compound & system & theory & remark & stable defect charge at E$_{F}$ − E$_{V}$ = 0, with E$_{V}$ that of ZnO [e] & charge state with the lowest formation energy for E$_{F}$ at the CBM of ZnO [e] \\
\hline
an O vacancy near the interface of amorphous Al2O3 on ZnO(11-20) & 0.5 Å into the ZnO from interface 1, at a site bonded to 1 Al + 3 Zn & HSE06 & one site in one model; shallow levels aren't counted & 2 & 0.00 \\